First-principles data

- clean AlN(000-1)-2×2 with Al adatoms, neutral Y atom on Al's site, 1.00 nm² cell: r2SCAN+rVV10 Bader charge of the Y atom (in an adatom's place) 1.93 e, net atomic charge of Y from Bader analysis, second layer 2.09 e, q(Y), Bader, 4th atomic layer 1.97 e, Bader charge of the Y atom in the sixth atomic layer 1.97 e